Calculated properties

At the RPBE//r2SCAN+rVV10 level, the etch step H(g) → H (on the site's own Ge), with the surface's Ge-Ge (the named bond) parted (the first reaction of H• near the Ge-Ge back bond of (*Ge)2GeH2; once the site has reacted with 1 H2) on Ge(111), with one H on each top Ge atom (1.25 nm² cell) (remark: not checked against measurements) shows an E_rxn (product minus isolated reactants) of -1.33 eV.
According to rev-vdW-DF2, the surface reaction HCOOH_ads → HCOO_ads + H_ads on Ir(211) with 12.8 × 10¹⁴ cm⁻² of preadsorbed F (simulation cell of 1.09 nm² in the surface plane) (remark: not checked against measurements) has a ΔE_r (each adsorbed species calculated separately) of 0.75 eV.
At the rev-vdW-DF2 level, the reaction CH2CO* → CH2* + CO* on Al/Ru-terminated RuAl(110) (remark: not checked against measurements) shows a ΔE_r (each adsorbed species calculated separately) of -0.60 eV.
According to RPBE//r2SCAN+rVV10, the reaction O-Ti(NMe2)3* → O-TiH(NMe2)2* + MeN=CH2 (β-hydride elimination; following O-H* + Ti(NMe2)4 → O-Ti(NMe2)3* + HNMe2; the grafted Ti is bonded to one O of the surface) on hydroxylated anatase TiO2(001), with 4.7 terminal OH per nm² (1.28 nm² cell) (remark: not checked against measurements; the starting surface has a lower form) has a net reaction energy to the desorbed, separated products of 1.89 eV, a reaction energy including product desorption, at the best site found of 1.63 eV, a surface reaction energy excluding product desorption of 1.89 eV and an E_des of the gaseous product of 0.00 eV.
At the optB88-vdW//rev-vdW-DF2 level, SiFI* → SiF* + I* on Co/Si-terminated CoSi2(110) (remark: not checked against measurements) shows a ΔE_r (each adsorbed species calculated separately) of -0.47 eV.
According to HSE06-D3(BJ)//r2SCAN+rVV10, the ligand transfer Cl* + Hacac → acac* + HCl, which hands acac to a top Pd atom (originally bonded to 4 Cl) on α-PdCl2 (110) surface (lateral cell area of 1.55 nm²) (remark: not checked against measurements; the product has a lower form) has a net reaction energy including product desorption, relative to the separated reactants of 2.19 eV and a desorption energy (E_des) of the gas-phase product of 0.03 eV.
According to rev-vdW-DF2, the elementary step Si3H8(ads) → SiH3SiHSiH3(ads) + H(ads) on CsCl-structured RuSi(110) terminated by both Ru and Si, at PF3 precoverage of 3.1 nm⁻² (simulation cell of 0.97 nm² in the surface plane) (remark: not checked against measurements; an adsorbate has partly split; it may split as it lands; an adsorbed state may be short-lived) has a ΔE_r (each adsorbed species calculated separately) of -0.10 eV.
At the HSE06-D3(BJ)//r2SCAN+rVV10 level, the reaction O-H* + (O)2SiCl2* → (O)3SiCl* + HCl (later ligand exchange; following O-H* + SiCl4 → O-SiCl3* + HCl and then O-H* + O-SiCl3* → (O)2SiCl2* + HCl; the grafted Si is bonded to two O of the surface) on hydroxylated α-Al2O3(0001) with 15.3 bridging OH per nm² (periodic cell with a 1.37 nm² cross section) (remark: not checked against measurements) shows an E(separated products) − E(initial state) of 0.65 eV, a surface reaction energy before desorption of the gaseous product of 0.17 eV and a desorption energy E_des of the gaseous product of 0.48 eV.
At the RPBE//rev-vdW-DF2 level, the reaction Al(CH3CH(CH2)CH3)(Cp)* → Al(Cp)* + CH3CH(CH2)CH3* on Al/Cu-terminated θ-CuAl2(101) (remark: this method puts whole depositions too far uphill) shows a ΔE_r (each adsorbed species calculated separately) of -0.56 eV.
At the optB88-vdW//rev-vdW-DF2 level, SiH2I2* ⟶ SiH2I* + I* on a 7.6 nm⁻² Si-precovered, Si-terminated IrSi(011) surface (b < a < c) (simulation cell of 1.57 nm² in the surface plane) (remark: not checked against measurements; the surface itself rearranges) shows a ΔE_r (each adsorbed species calculated separately) of -1.11 eV.
At the RPBE//rev-vdW-DF2 level, the reaction of adsorbed Al(N(CH3)2)3 with adsorbed CuI to Al(N(CH3)2)3I* + Cu* on η2 phase CuAl(001), Al/Cu-terminated, axes b < c < a (remark: this method puts whole depositions too far uphill) shows a ΔE_r (each adsorbed species calculated separately) of 0.76 eV.
At the optB88-vdW//rev-vdW-DF2 level, MoF6* + SiCl3* → MoF5* + SiCl3F* on the Mo/Si-terminated tetragonal MoSi2(110) surface (remark: this method puts whole depositions too far uphill) shows a ΔE_r (each adsorbed species calculated separately) of -2.07 eV.
According to r2SCAN+rVV10//rev-vdW-DF2, the reaction CH3C(CH)O* → CH3C(C)O* + H* on Pt(111) (remark: not checked against measurements) has a ΔE_r (each adsorbed species calculated separately) of -0.18 eV.
According to optB88-vdW//rev-vdW-DF2, the reaction Al(N(CH3)2)(Cp)* → Al(Cp)* + N(CH3)2* on Al-terminated D023-ZrAl3(110) (remark: this method puts whole depositions too far uphill) has a ΔE_r (each adsorbed species calculated separately) of -0.07 eV.
According to r2SCAN+rVV10//rev-vdW-DF2, the reaction Si2H6* → 2 SiH3* on Ni/Si-terminated NiSi(111) precovered with 1.9 dmap per nm² (1.54 nm² cell, dmap: 1-dimethylamino-2-propoxide) (remark: not checked against measurements; an adsorbed state may be short-lived; the layer has a lower arrangement that the search missed) has a ΔE_r (each adsorbed species calculated separately) of -1.63 eV.
According to rev-vdW-DF2 on r2SCAN+rVV10 geometries, the reaction Si-C + H2S → Si-SH + H-C of one molecule with one Si-C bond in amorphous SiOCN with 11% H (modelled as Si40O40N18C10H14) (mean over 3 typical bonds) (remark: the same calculation in r2SCAN+rVV10 missed its lab check on reaction energies; the glass is a bond-switching model; many such bonds gave no path) has a reaction energy relative to the gas-phase molecule and the pristine glass (negative = exothermic) of 0.81 eV.
According to rev-vdW-DF2, the surface reaction N2H4(ads) → 2 NH2(ads) on Mo(321) with CH2CHCH2 preadsorbed at a coverage of 2.7 nm⁻² (simulation cell of 1.11 nm² in the surface plane) (remark: not checked against measurements; the layer rearranges into a higher form than its reference, and a lower one may exist) has a ΔE_r (each adsorbed species calculated separately) of -3.31 eV.
At the r2SCAN on r2SCAN+rVV10 geometries level, the reaction Si-H + CH3OH → Si-OCH3 + H2 of one molecule with one Si-H bond in H12Si108 model of a-Si:H with 10% H (attack on Si at one representative 1.5 Å bond, its nearest-neighbour distances being 1.50 Å to H and 2.38, 2.39 and 2.41 Å to Si, with the outgoing H attached to 1 Si) (remark: the same calculation in r2SCAN+rVV10 missed its lab check on reaction energies; a learned potential made the glass; some cells of the glass have a lower form) shows a reaction energy (relative to the gas-phase molecule and pristine glass, by-product in the gas phase, negative if exothermic) of 0.38 eV.
According to optB88-vdW//rev-vdW-DF2, *NH3 → *NH2 + *H on CH3*-precovered Ru(0001), 6.9 CH3* nm⁻² (simulation cell of 1.02 nm² in the surface plane) (remark: not checked against measurements) has a ΔE_r (each adsorbed species calculated separately) of 0.27 eV.
According to HSE06-D3(BJ)//r2SCAN+rVV10, the etch step (*Si)(*SiH)2SiBr + Br2(g) → (*Si)(*SiH)SiBr2 + *SiHBr (Br2 breaking the Si-Si chain bond) on H-Si(110) surface with each top Si atom singly terminated (periodic slab with a lateral area of 1.25 nm²) (remark: not checked against measurements; a ligand bridges two atoms, which the equation doesn't show; other bonds change too) has an E_rxn (product minus isolated reactants) of 0.34 eV.
At the RPBE//rev-vdW-DF2 level, the reaction Ni(EtCp)2* → Ni(EtCp)* + (EtCp)* on Al-terminated NiAl(100) (remark: this method puts whole depositions too far uphill) shows a ΔE_r (each adsorbed species calculated separately) of -3.25 eV.
According to RPBE//rev-vdW-DF2, CH3CH(CH2)O* → CH3CHCH2* + O* on Si/Ti-terminated Ti5Si3(0001) (remark: not checked against measurements; the program warned about an electronic state; an adsorbed atom has sunk below the surface) has a ΔE_r (each adsorbed species calculated separately) of -2.16 eV.
At the RPBE//rev-vdW-DF2 level, hfac* + NH3* → Hhfac* + NH2* on Rh(100) (Hhfac: hexafluoroacetylacetone (enol), hfac: hexafluoroacetylacetonate) (remark: not checked against measurements) shows a ΔE_r (each adsorbed species calculated separately) of 0.03 eV.
At the r2SCAN+rVV10//rev-vdW-DF2 level, AlI(ads) → Al(ads) + I(ads) on IrAl(110) (Al/Ir termination) with 7.8 Cl nm⁻² preadsorbed (simulation cell of 1.02 nm² in the surface plane) (remark: this method puts whole depositions too far uphill; the layer rearranges into a higher form than its reference, and a lower one may exist; the surface itself rearranges; an adsorbed state may be short-lived) shows a ΔE_r (each adsorbed species calculated separately) of 3.63 eV.